Simulation summary

lithium tantalum bismuth oxide Li$_6$TaBiO$_8$ [Fmm2, no. 42], -3% [010] uniaxial strain, lateral dimensions fixed / r2SCAN+SOC / elastic strain energy 5.213 meV/atom / uniaxial tensile stress (negative in compression) -5.930 GPa
CaC$_4$O$_4$ [I4$_1$/amd, no. 141], +0.8% strain applied along the [100] axis / r²SCAN / elastic strain energy 0.212 meV/atom / uniaxial tensile stress (negative in compression) 0.892 GPa
Pb5SnS3Te3 [P3m1], +1.2% uniaxial strain along [0001] / PBEsol / elastic strain energy 0.533 meV/atom / uniaxial tensile stress (negative in compression) 0.542 GPa
C2I4O2Pt2 [C2/c], +1.6% biaxial strain in the (010) plane, other dimensions held / r2SCAN+D3(BJ) / elastic strain energy 0.917 meV/atom / avg. in-plane stress (+ = tension) 0.307 GPa
Ce2FeGe4 [Amm2], +2% uniaxial strain along [100] / MACE-MPA-0 (machine-learned potential) / elastic strain energy 2.838 meV/atom / uniaxial tensile stress (negative in compression) 2.269 GPa
Na6Si2O7 [P2/c], +2% biaxial strain in the (001) plane / PBEsol / elastic strain energy 1.652 meV/atom / avg. in-plane stress (+ = tension) 1.007 GPa
L12 PtNi$_3$ [Pm$\bar{3}$m, no. 221], -1.5% strain applied along the [110] axis / MEAM (force field) / elastic strain energy 2.188 meV/atom / uniaxial tensile stress (negative in compression) -4.015 GPa
intermetallic Hf$_2$PdNi$_3$Al$_2$ [P3m1, no. 156], -1.5% [11$\bar{2}$0] uniaxial strain, lateral dimensions fixed / MACE-MPA-0 (machine-learned potential) / elastic strain energy 2.639 meV/atom / uniaxial tensile stress (negative in compression) -3.768 GPa
intermetallic TiNbMo$_{14}$ [Cmmm, no. 65], +1.5% strain applied along the [001] axis / PET-MAD-S 1.6 (machine-learned potential) / elastic strain energy 2.512 meV/atom / uniaxial tensile stress (negative in compression) 3.416 GPa
ordered Zn$_{0.2}$Hg$_{0.8}$Se$_{0.4}$Te$_{0.6}$ [I$\bar{4}$m2, no. 119], (001) plane strained biaxially by +1%, remaining dimensions unchanged / r²SCAN / elastic strain energy 1.796 meV/atom / avg. in-plane stress (+ = tension) 0.924 GPa
Cs$_2$NiBrCl$_5$ [I4mm, no. 107], (001) plane strained biaxially by +2.4%, remaining dimensions unchanged / PBEsol / elastic strain energy 2.156 meV/atom / avg. in-plane stress (+ = tension) 0.599 GPa
zirconium oxide Zr$_{27}$O$_{49}$ [P3m1, no. 156], (11$\bar{2}$0) plane strained biaxially by +1.6%, remaining dimensions unchanged / MACE-MPA-0 (machine-learned potential) / elastic strain energy 7.418 meV/atom / avg. in-plane stress (+ = tension) 5.663 GPa
ordered TlBr$_{0.8}$I$_{0.2}$ [C2/m, no. 12], (001) plane strained biaxially by +3%, remaining dimensions unchanged / PBEsol / elastic strain energy 8.573 meV/atom / avg. in-plane stress (+ = tension) 1.195 GPa
PtZn8 [I4/mmm], +1% biaxial strain in the (001) plane / r²SCAN (remark: doubtful) / elastic strain energy 0.973 meV/atom
α-SnO [P4/nmm], -1.2% uniaxial strain along [110] / HSE06+D3(BJ) / elastic strain energy 1.564 meV/atom / uniaxial tensile stress (negative in compression) -2.446 GPa
TlGaSSe [P6$_3$mc, no. 186], +2.4% strain applied along the [11$\bar{2}$0] axis / PET-OMat-S+D3(BJ) (machine-learned potential) / elastic strain energy 2.423 meV/atom / uniaxial tensile stress (negative in compression) 1.242 GPa
TaNbN [Cm], -0.75% biaxial strain in the (001) plane / PET-OMAD-S (machine-learned potential) / elastic strain energy 1.665 meV/atom / avg. in-plane stress (+ = tension) -2.747 GPa
HgGa$_4$As$_4$Se [R3m, no. 160], +3.6% strain applied along the [1$\bar{1}$00] axis / r²SCAN / elastic strain energy 9.201 meV/atom / uniaxial tensile stress (negative in compression) 3.479 GPa
ordered In$_{0.8}$Ga$_{0.2}$P$_{0.6}$As$_{0.4}$ [Imm2, no. 44], (001) plane strained biaxially by +2%, remaining dimensions unchanged / PET-OMat-S (machine-learned potential) / elastic strain energy 7.850 meV/atom / avg. in-plane stress (+ = tension) 2.288 GPa
rhombohedral graphite (C), +2.4% [1$\bar{1}$00] uniaxial strain, lateral dimensions fixed / r2SCAN+rVV10 / elastic strain energy 16.41 meV/atom / uniaxial tensile stress (negative in compression) 24.88 GPa
LuBiO2 [R-3m], +0.75% uniaxial strain along [0001] / SevenNet-l3i5 (machine-learned potential) / elastic strain energy 0.741 meV/atom / uniaxial tensile stress (negative in compression) 1.811 GPa
Cd4HgSe2Te3 [R3m], +1.2% uniaxial strain along [11-20] / MACE-MPA-0 (machine-learned potential) / elastic strain energy 0.543 meV/atom / uniaxial tensile stress (negative in compression) 0.423 GPa
iron cobalt germanide FeCo$_2$Ge [P4/mmm, no. 123], biaxial ε$_∥$ = -0.8%, (001) plane / MACE-MPA-0 (machine-learned potential) / elastic strain energy 0.457 meV/atom / avg. in-plane stress (+ = tension) -0.736 GPa
AgBi$_2$S$_3$Cl [P2$_1$/m, no. 11], biaxial ε$_∥$ = +2%, (001) plane / PET-OMAD-S (machine-learned potential) / elastic strain energy 2.890 meV/atom / avg. in-plane stress (+ = tension) 0.959 GPa